We ran sX-LDA on Ag2CdSiSe2S2 in Pc (remark: doubtful: it includes the strain energy of another functional's geometry) and found that its enthalpy of mixing ΔH_mix from the Pmn21 end members Ag2CdSiS4 and Ag2CdSiSe4 is 0.969 meV/atom.